DFT results

Crystal, Case, Theory, Remark, Result
wurtzite CoO(0001) with 5.7 bridging OH per nm² (a model of cobalt's native oxide), "reaction C2H5O* → C2H4O + H* at a full inhibitor layer of ethanol (bound by EtOH + OH* → C2H5O* + H2O; 5.7 per nm²), 1.40 nm² cell", transition-state theory on optB88-vdW//r2SCAN+rVV10, r2SCAN+rVV10 missed its lab check on layers' densities and losses; this method nearly closes the oxide's gap; with estimated vibrations, "E_a for desorption of the gaseous product (Arrhenius, 250 °C) 0.73 eV; log10(k_des/s⁻¹) of the gaseous product at 250 °C 9.9"
amorphous SiO2 with 4.1 OH/nm², "reaction [C7H17NO2Si]H* + Ru(EtCp)2 → [C7H17NO2Si]Ru(EtCp)* + EtCpH (Ru(EtCp)2 = bis(ethylcyclopentadienyl)ruthenium) at a full inhibitor layer of (3-aminopropyl)triethoxysilane (bound by APTES + H* → SiC7H18NO2* + C2H6O; 1.4 per nm²), 1.45 nm² supercell, gas pressure 10 Pa", transition-state theory on optB88-vdW//r2SCAN+rVV10, not checked against measurements; one patch of a glass that a learned potential made; the separated products may be too high; the slab has a lower form; with estimated vibrations, "E_a for desorption of the gaseous product (Arrhenius, 250 °C) 1.11 eV; log10(k_des/s⁻¹) of the gaseous product at 250 °C 9.8"
2×1-reconstructed Si(100) with both atoms of each dimer terminated by one H apiece, "reaction Si-H* + MoO2Cl2 → Si-MoO2Cl* + HCl (with one of its O inserted into a bond of the surface), 1.18 nm² supercell, gas pressure 10 Pa", transition-state theory on rev-vdW-DF2//r2SCAN+rVV10, "not checked against measurements; a lower, reacted state exists; a structure isn't fully relaxed; other bonds change too; with estimated vibrations", "E_a for desorption of the gaseous product (Arrhenius, 250 °C) 0.38 eV; log10(k_des/s⁻¹) of the gaseous product at 250 °C 10.8"
OH-terminated a-MoO3 (4.1 OH/nm²) as a model for molybdenum native oxide, "reaction Ru(tmm)(CO)3 → Ru(tmm)(CO)2* + CO (Ru(tmm)(CO)3 = tricarbonyl(trimethylenemethane)ruthenium) at a full inhibitor layer of aniline (bound by aniline + OH* → C6H6N* + H2O; 2.7 per nm²), 1.46 nm² supercell, gas pressure 10 Pa", transition-state theory on optB88-vdW//r2SCAN+rVV10, not checked against measurements; a structure isn't fully relaxed; one patch of a glass that a learned potential made; with estimated vibrations, "E_a for desorption of the gaseous product (Arrhenius, 250 °C) 0.21 eV; log10(k_des/s⁻¹) of the gaseous product at 250 °C 12.2"
clean (111) facet of Cu, "reaction C4H11O3Si* + H2 → Si(nBu)(OH)3 + H* at a full inhibitor layer of butyltrihydroxysilane (bound by Si(nBu)(OH)3 → SiC4H11O3* + ½ H2; 5.4 per nm²), 1.48 nm² supercell, gas pressure 10 Pa", transition-state theory on rev-vdW-DF2//r2SCAN+rVV10, "r2SCAN+rVV10 missed its lab check on layers' densities and losses; may be too slow, as its settled product isn't used; other bonds change too; the reference surface relaxed to a lower form", "E_a for desorption of the gaseous product (Arrhenius, 250 °C) 1.10 eV; log10(k_des/s⁻¹) of the gaseous product at 250 °C 11.5"
amorphous HfO2 with 6.7 OH/nm², "reaction [C6H6N]* + LaCp3 → C5H5* + [C6H6N]La(C5H5)2 (LaCp3 = tris(cyclopentadienyl)lanthanum) at a full inhibitor layer of aniline (bound by aniline + OH* → C6H6N* + H2O; 4.2 per nm²), 1.19 nm² supercell, gas pressure 10 Pa", transition-state theory on r2SCAN+rVV10, not checked against measurements; one patch of a glass that a learned potential made; with estimated vibrations, "E_a for desorption of the gaseous product (Arrhenius, 250 °C) 1.47 eV; log10 of the pre-exponential factor for product desorption in s⁻¹ at 250 °C 19.6; log10(k_des/s⁻¹) of the gaseous product at 250 °C 5.5"
amorphous Al2O3 with 7.2 OH/nm², "reaction O-H* + SiMe2(C2H4CF3)(NMe2) → O-SiMe2(C2H4CF3)* + HNMe2 (SiMe2(C2H4CF3)(NMe2) = (dimethylamino)dimethyl(3,3,3-trifluoropropyl)silane), 1.11 nm² supercell, gas pressure 10 Pa", transition-state theory on optB88-vdW//r2SCAN+rVV10, not checked against measurements; one patch of a glass that a learned potential made; the slab has a lower form, "E_a for desorption of the gaseous product (Arrhenius, 250 °C) 0.81 eV; log10(k_des/s⁻¹) of the gaseous product at 250 °C 9.3"
a-Si3N4 with 4.3 F/nm² and 4.3 NH/nm², "reaction N-H* + Hf(MeCp)2Me(OMe) → N-Hf(MeCp)2Me* + MeOH (Hf(MeCp)2Me(OMe) = methoxo(methyl)bis(methylcyclopentadienyl)hafnium), 1.16 nm² supercell, gas pressure 10 Pa", transition-state theory on optB88-vdW//r2SCAN+rVV10, not checked against measurements; its edge-sharing tetrahedra may be unusually reactive; one patch of a glass that a learned potential made; the slab has a lower form; with estimated vibrations, "E_a for desorption of the gaseous product (Arrhenius, 250 °C) 0.60 eV; log10(k_des/s⁻¹) of the gaseous product at 250 °C 10.5"
bare TiN(100), "reaction Mo(cht)(CO)3 → Mo(cht)(CO)2* + CO* (and then CO leaves to the gas; Mo(cht)(CO)3 = tricarbonyl(cycloheptatriene)molybdenum) at a full inhibitor layer of bis(dimethylamino)dimethylsilane (bound by SiMe2(NMe2)2 → SiC4H12N* + C2H6N*; 1.1 per nm²), less one molecule per cell,, 1.78 nm² cell, gas at 10 Pa", transition-state theory on r2SCAN+rVV10, not checked against measurements; with estimated vibrations, "E_a for desorption of the gaseous product (Arrhenius, 250 °C) 0.98 eV; log10 of the pre-exponential factor for product desorption in s⁻¹ at 250 °C 15.8; log10(k_des/s⁻¹) of the gaseous product at 250 °C 6.3"